Within B3LYP-D4/C-PCM with 12 explicit outer waters, [CoF2(OH)(H2O)3]⁻(aq) (oct., spin mult. 4) is found to have a mean length of the Co–F bonds of 2.089 Å, a mean Co–O(hydroxido) bond length of 2.047 Å, a mean Co–O(aqua) distance of 2.200 Å, a number of H-bonds donated to outer-shell waters of 7 and a no. of H-bonds accepted from outer H₂O of 9.
Within HSE06-D3(BJ)//r2SCAN+rVV10, the reaction Al(CH3)3(g) + H* → Al(CH3)2* + CH4(g) (exchange with a surface group; the two bonds swap partners) at a surface Si atom at a step's edge on stepped H-terminated 4H-SiC(000-1) surface with bilayer-high steps (surface cell area 2.62 nm²) (remark: not checked against measurements) is found to have an energy barrier measured from the adsorbed state of 1.83 eV, a TS energy vs. separated reactants of 0.95 eV, a reverse reaction barrier relative to the adsorbed product state of 1.47 eV and a maximum uphill energy along the full pathway through desorption, from any state to any later one of 1.83 eV.
Within HSE06, Re at the Si position (ReSi) in β-Si3N4 (#176) (charge-state-specific ground-state geometry) (remark: the supercell may bias an open shell's anisotropy; not checked against measurements) is found to have a P_min (q = +1, E_F at VBM), lowest principal value of the elastic dipole tensor P_ij (P > 0 for expansion) of 4.6 eV, an intermediate principal component of the defect elastic dipole in charge state +1, Fermi energy at the valence-band maximum, positive for a defect that expands the host of 14.6 eV and a largest principal value of the elastic dipole tensor in charge state +1 with the Fermi level at the VBM (positive for lattice expansion) of 15.0 eV.
An In atom (neighbours O at 2.08, 2.12, 2.19, 2.28, 2.37 and 2.37 Å; nearest metal Zn at 3.13 Å; 2.61 Å from the defect) at interstitial H (charge +1; as a hydroxyl; nearest metals In at 2.6 Å, In at 2.6 Å, Zn at 2.8 Å, In at 2.8 Å and Zn at 3.0 Å) in amorphous InGaZnO4 with a low mass density of 4.75 g cm⁻³ was studied in HSE06 on r2SCAN geometries (remark: such values missed their lab check, which had only other elements; a learned potential made the glass), where its ¹¹⁵In nuclear quadrupole coupling constant (C_Q) equals -298 MHz and its quadrupolar asymmetry equals 0.43.
A substrate-free layer, 1.1 nm thick, parallel to the (100) plane of Mo (#229) (slab of 7 atomic layers, ordered N adlayer (10.1 atoms/nm²) on the top surface) was studied in r2SCAN (remark: magnetic here, unlike the bulk, perhaps spuriously; another spin state competes), where its max. site magnetic moment equals 0.49 μB, its lowest signed atom-resolved magnetic moment (positive along the largest moment) equals -0.06 μB and its Σμ_i over all atoms in the 8-atom cell equals 0.55 μB.
Within PBE0-D3(BJ)//ωB97X-D3(BJ), the gas-phase dissociative electron attachment e⁻ + GaBr3(py) → GaBr2(py)⁻ (as loosely held pieces) + Br (py: pyridine) (remark: not checked against measurements) is found to have a 0 K thermochemical limit for the reaction of 1.40 eV.
the Σ19 (331)[1-10] symmetric tilt grain boundary in CsCl-type IrAl was studied in PBEsol (remark: not checked against measurements), where its GB energy equals 1.626 J m-2.
The reaction [C2H5O]* + HfCl4 → Cl* + [C2H5O]HfCl3 at a full inhibitor layer of ethanol (bound by EtOH + OH* → C2H5O* + H2O; 5.6 per nm²) on Cu2O(100) with 5.6 bridging OH per nm² (a model of copper's native oxide) (1.43 nm² cell) was studied in optB88-vdW//r2SCAN+rVV10 (remark: not checked against measurements; a higher saddle may lie on the way; an unconfirmed saddle), where its apparent activation energy relative to the separated reactants equals 0.47 eV and its reaction barrier from the adsorbed state equals 0.94 eV.
Within HSE06, an O vacancy near the amorphous Al2O3/β-Ga2O3(-201) interface (site in the amorphous Al2O3 film, 5.4 Å off interface 2, CN = 3 (Al)) (remark: one site in one model; one charge is only metastable; not converged with the cell's size; a lower structure may be missing; this method missed its lab check) is found to have a thermodynamic transition level ε(+2/0) relative to the valence band maximum of amorphous Al2O3 of 3.58 eV and an E_C − E_t (+2/0, a-Al2O3) of 1.86 eV.
Within LAK ΔSCF on r2SCAN geometries, the O atom (of those within 4 Å) whose 1s level changes most at interstitial H (charge -1) in amorphous In-Zn oxide (In:Zn = 5:1) (remark: not checked against measurements; a learned potential made the glass; some sites include a lasting rearrangement of the glass; most sites probably have a lower form) is found to have a dispersion (1 s.d.) of oxygen 1s core-level shifts among 8 sites of 0.30 eV.
The etch step (*Si)GeH2(OH) + HCl(g) → *SiH + GeH2Cl(OH)(g) (HCl breaking the last Ge-Si back bond) on H/Si(111) at a coverage of one H on every top-layer Si atom (1.15 nm² supercell) was studied in RPBE//r2SCAN+rVV10 (remark: r2SCAN+rVV10 missed its lab check on barriers), where its activation energy E_a with respect to the adsorbed reactant state equals 1.88 eV, its E_TS (relative to separated reactants) equals 1.76 eV and its activation energy of the reverse reaction starting from the adsorbed products equals 2.26 eV.
the fourth transition state in the aqueous cleavage of the Si-N bond of Si(NH2)3-NHSiF3 (a cluster model of silicon nitride) by H3PO4 (3 further explicit waters, etchant at 1 mol/L, associative path; at this point: Si-N breaks) was studied in B3LYP-D4/C-PCM, where its distance between the central Si and the leaving N equals 2.486 Å and its magnitude of the unstable-mode frequency equals 93 cm-1.